Computed values

HSE12 run on Pt₂Rh in P3̄m1, no. 164 finished: calculated bandgap energy = 0.00 eV
hybrid DFT (HSE06) run on L12 AuNi₃ finished: electronic density of states near the Fermi level (within about 0.2 eV) = 0.627 states/eV per atom, DOS spin polarization near EF = -55.75 %, highest spin moment of any atom = 0.884 Bohr magnetons